DFT results

crystal & space group & case & method & remark & E_surf [J/m²] \\
\hline
Nb2ZrCN2 (010) & Immm, No. 71 & 9.0 Å film & MACE-MPA-0 (machine-learned potential) & - & 1.36 \\
beta-LiPb & Pm-3m & (110) surface, 12.6 Å film & r2SCAN meta-GGA & doubtful: it includes the strain energy of another functional's geometry & 0.48 \\
rock-salt LaS (001) & Fm-3m, No. 225 & 14.5 Å film & PET-OMat-S (machine-learned potential) & - & 0.52 \\
ZrTiO4 & I-4m2 & (100) surface, 7.8 Å film & PET-MAD-S 1.6 (machine-learned potential) & - & 0.78 \\
In3PSb2 (100) & I-4m2, No. 119 & 4.5 Å film & PBE+D3(BJ) & doubtful: it includes the strain energy of another functional's geometry & 0.53 \\
C54 TiGe2 (100) & Fddd, No. 70 & 3.7 Å film & r2SCAN meta-GGA & - & 1.44 \\
PtMn3 (0001) & P6_3/mmc, No. 194 & 7.9 Å film & GGA-PBEsol & doubtful & 2.90 \\
Al7Cu (010) & Cmmm, No. 65 & 5.8 Å film & EAM (force field) & - & 1.08 \\